First-principles data

Q: What does r²SCAN give for Rh4Li3B4 (space group P-1)?
A: The formation energy is -0.43 eV per atom.

Q: What does r2SCAN+D4 give for Pt2BrCl3 (space group P1)?
A: The formation energy is -0.48 eV per atom.

Task: estimate the HSE06 result for AlHTe (space group Pmn2_1).
Answer: formation energy -0.31 eV per atom

Q: What does r2SCAN+U give for KTP-type KVO5P?
A: The formation energy is -2.59 eV per atom.

Q: What does PBE give for Co2Th3Si2 (space group Immm)?
A: The formation energy is -0.56 eV per atom.

Q: What does r²SCAN give for RuCrSr2O6 (space group Fm-3m)?
A: The formation energy is -2.42 eV per atom.

Q: What does r2SCAN+rVV10 give for CsAgO (space group I4/mmm)?
A: The formation energy is -0.89 eV per atom.

Task: estimate the r2SCAN+rVV10 result for CdBaOSe (space group P6_3mc).
Answer: formation energy -1.90 eV per atom

Q: What does r²SCAN give for AgLi7 (space group Cmmm)?
A: The formation energy is -0.05 eV per atom.

Q: What does r2SCAN+U give for VMnCoO4 (space group Cm)?
A: The formation energy is -1.96 eV per atom.

Task: estimate the PBE result for VBiO4 (space group Ama2).
Answer: formation energy -1.96 eV per atom

Task: estimate the r2SCAN+rVV10 result for SnPbSeS (space group Pmc2_1).
Answer: formation energy -0.58 eV per atom

Q: What does r²SCAN give for V2NiO6 (space group P2_1/c)?
A: The formation energy is -2.21 eV per atom.

Q: What does r2SCAN+rVV10 give for Bi5Y3Se12 (space group Cm)?
A: The formation energy is -1.07 eV per atom.

Q: What does r²SCAN give for Ir6Os2HfSc (space group Amm2)?
A: The formation energy is -0.53 eV per atom.

Q: What does r²SCAN give for V3Os3Be2 (space group R32)?
A: The formation energy is -0.33 eV per atom.

Task: estimate the r2SCAN+U result for Fr2NiCl4 (space group Cmcm).
Answer: formation energy -1.72 eV per atom

Task: estimate the r2SCAN+U result for Fe3Na5O8 (space group P1).
Answer: formation energy -1.61 eV per atom

Task: estimate the r²SCAN result for Th3NiAs6 (space group P4/nmm).
Answer: formation energy -1.12 eV per atom

Task: estimate the HSE06 result for VCsF4 (space group P4/mmm).
Answer: formation energy -3.28 eV per atom

Task: estimate the r2SCAN+rVV10 result for Al2CsF7 (space group Pmma).
Answer: formation energy -3.77 eV per atom

Q: What does r2SCAN+rVV10 give for BiAuBa2 (space group Fm-3m)?
A: The formation energy is -1.03 eV per atom.

Task: estimate the r²SCAN result for SrKP (space group F-43m).
Answer: formation energy -0.84 eV per atom

Q: What does r2SCAN+U give for Fe2Ni2Sr5O11 (space group I4/mmm)?
A: The formation energy is -2.24 eV per atom.

Q: What does r²SCAN give for Fe2CuLiS4 (space group Fmm2)?
A: The formation energy is -0.69 eV per atom.

Q: What does r²SCAN give for Ge5As4 (space group C2/m)?
A: The formation energy is -0.03 eV per atom.

Q: What does r²SCAN give for NiFeSb2 (space group Pnnm)?
A: The formation energy is -0.06 eV per atom.

Task: estimate the r²SCAN result for Fe7Mn2Li7O16 (space group P1).
Answer: formation energy -1.92 eV per atom

Q: What does r²SCAN give for MoNbTi (space group P-3m1)?
A: The formation energy is -0.04 eV per atom.

Q: What does r2SCAN+rVV10 give for AgSb2F12 (space group P-1)?
A: The formation energy is -2.26 eV per atom.

Task: estimate the r2SCAN+rVV10 result for Cu2GeTe3 (space group Imm2).
Answer: formation energy -0.10 eV per atom
In experiments on Cu2GeTe3 (phase not stated), the formation enthalpy is -92 kJ/mol (298 K, EMF).

Q: What does PBE give for Al4Ni3 (space group P4/mmm)?
A: The formation energy is -0.56 eV per atom.